First-principles data

crystal & case & method & remark & reaction energy E_rxn, non-interacting separate adsorbates [eV] \\
\hline
*MoCl₂ → *MoCl + *Cl over Mo(111) & - & rev-vdW-DF2 & this method puts whole depositions too far uphill & -0.03 \\
reaction CH3C(CH2)CHC(CH3)CH2O* → dmpd* + O* on Ru(10-11) & dmpd: 2,4-dimethylpentadienyl & r²SCAN+rVV10//rev-vdW-DF2 & not checked against measurements & -1.23 \\